Task: estimate the hybrid DFT (HSE06) result for Ba3NiO4 [R-3c] (+1% uniaxial strain along [0001]).
Answer: highest spin magnetic moment among all atomic sites 1.484 μB

Task: estimate the DFT-LDA result for C10H2CuF12O4 [#2] (under 2 GPa).
Answer: highest spin magnetic moment among all atomic sites 0.534 μB

Task: estimate the hybrid DFT (HSE06) result for Ca2VO4 [#139].
Answer: highest spin magnetic moment among all atomic sites 1.012 μB

Q: What does hybrid DFT (HSE06) give for Mn2S3 [#167] (under 3 GPa)?
A: The highest spin magnetic moment among all atomic sites is 3.386 μB.

Q: What does hybrid DFT (HSE06) give for VSTe [#166]?
A: The highest spin magnetic moment among all atomic sites is 1.672 μB.

Task: estimate the hybrid DFT (HSE06) result for MoPt2Se4Te2 [#8].
Answer: highest spin magnetic moment among all atomic sites 1.364 μB

Q: What does SCAN give for La2FeCoO6 [#148] (uniaxial strain ∥ [0001]: -0.75%)?
A: The highest spin magnetic moment among all atomic sites is 3.967 μB.

Task: estimate the PBE+U result for Eu2Ni5Zn5 [#47].
Answer: highest spin magnetic moment among all atomic sites 6.720 μB